Simulation summary

Pt3Ni4Ge4 (P3m1), neutral V(Pt) defect (14-fold site), 33-atom cell, from the pure elements by HSE06 (remark: doubtful: it includes the strain energy of another functional's geometry) → E_form 1.32 eV
RbTlClBr (P4/mmm), neutral Br interstitial, 32-atom cell, from the pure elements by PBEsol → E_form 0.17 eV